Simulation summary

Task: estimate the r2SCAN+D3(BJ)-ATM result for neutral antisite Mg on the Rh sublattice in Mg$_{2}$RhIn$_{3}$ in Pmma (24-atom supercell, elemental reference states) (remark: doubtful).
Answer: defect formation energy 2.2 eV

Task: estimate the PBEsol result for Mg$_{6}$Se$_{4}$TeS in Cm.
Answer: ⟨ε$_{∞}$⟩ 4.841 and directionally averaged long-wavelength refractive index 2.200

Q: What does mTASK give for a freestanding sheet of indium trichloride?
A: The ionization potential is 8.9 eV.

Task: estimate the PBEsol result for a (001)-oriented surface of Lu$_{5}$Ir$_{2}$ in C2/c (3.5 Å thick film).
Answer: D(E) averaged from about 0.2 eV below to about 0.2 eV above E$_{F}$ 0.967 states/eV per atom

Q: What does HISS give for a (110)-oriented surface of zinc-blende beryllium monoxide (13.4 Å thick film) (remark: doubtful: it includes the strain energy of another functional's geometry)?
A: The surface energy σ is 1.6 J/m2.

Q: What does LDA give for the (11-20) surface of SrLaIn in P63/mmc (11.2 Å film) (remark: doubtful: it includes the strain energy of another functional's geometry)?
A: The surface energy σ is 0.9 J/m2.

Q: What does PET-OMat-S (machine-learned potential) give for Cu$_{6}$Pd$_{2}$Sn$_{3}$ in C2/m?
A: The E$_{f}$ is -0.1 eV per atom.

Q: What does r2SCAN give for Br on the S site in Th$_{2}$N$_{2}$S in P$\bar{3}$m1 (1 out of 6)?
A: The lattice parameter a is 4.021 Å, the c is 7.039 Å, the average of the 12 shortest interatomic distances from the doping site is 3.345 Å and the ΔV/V (per-atom volumes) is 1.388 %.